First-principles data

compound	space group	case	functional	E_form [eV per atom]
BaCoPtO4	P4/mbm	-	r²SCAN+U	-1.40
ZnNiFeGaO5	P3m1	-	r²SCAN+U	-1.65
Ga₂SiTe	I4̄2d, no. 122	-	r²SCAN+rVV10	-0.18
SnSrCs₂I₆	P2₁/c, no. 14	-	r2SCAN	-1.50
Mo₂Zn₃N₄	P3̄m1, no. 164	-	r2SCAN	-0.32
AlHgSiSb₃	Pm, no. 6	-	r²SCAN+rVV10	-0.03
Co₃ZrGe₃	R3̄m, no. 166	-	r2SCAN	-0.25
WBeN₂	P3m1, no. 156	-	r2SCAN	-0.60
NbInO₃	P2₁/c, no. 14	-	r2SCAN	-2.32
Rb3SbTe4	Cmc21	-	r²SCAN+rVV10	-0.81
Ga2SbAs3	R3m	no spin	r²SCAN+rVV10	-0.24
Sr4CoFeN4	Pnma	-	r2SCAN	-0.69
FeIrGa	C2/m	-	r²SCAN+rVV10	-0.30
IrSr₂O₅	P2₁/c, no. 14	-	HSE06	-1.84
Sn₄KS₈	C2/m, no. 12	-	r²SCAN+rVV10	-0.51
AlCr₅C₄	P6₃/mmc, no. 194	-	r2SCAN	-0.01
Fe₄AgF₁₄	P2₁/c, no. 14	-	r²SCAN+U	-2.38
Ni₂Ba₂O₅	R32, no. 155	-	HSE06	-1.81
RuBa₂O₆	C2/m, no. 12	-	r2SCAN	-1.92
Mn₂NaO₄	Pnma, no. 62	-	r²SCAN+U	-2.01
ordered Ti₃Ga₀.₅Al₀.₅	Fm3̄m, no. 225	-	r2SCAN	-0.30
Mo₂Mg₇O₁₀	C2/m, no. 12	-	r²SCAN+U	-2.65
Au₁₆Cs₁₅	Pmm2, no. 25	-	r2SCAN	-0.31
InNiLa₂O₆	P2₁/m, no. 11	-	r²SCAN+U	-2.62
Mo₃IrTe₅	Pmc2₁, no. 26	-	r²SCAN+rVV10	-0.24
NiFeGe	Pnma, no. 62	spin-unpolarized	r2SCAN	0.13
Y₂O₂Te	P6₃/mmc, no. 194	-	r²SCAN+rVV10	-3.22
NbSiO₄	P1, no. 1	-	r²SCAN+rVV10	-2.90
VNbO₄F₂	P2₁/c, no. 14	-	r2SCAN	-2.86
Pd₅B	P2₁/c, no. 14	-	r2SCAN	-0.23
Co₂BaGeO₆	C2/m, no. 12	-	r²SCAN+U	-1.91
Er2LuC2	P-3m1	-	r2SCAN	-0.51